First-principles data

formula  symmetry  case  theory  lowest optical phonon frequency at Γ (imaginary shown as negative) [1/cm]
zirconium selenide (Zr2Se)  P63/mmc, #194  +0.5% biaxial strain in the (11-20) plane  PET-MAD-S 1.6 (machine-learned potential)  66.45
SiC  C2/m, #12  -  DFT (LDA)  215.9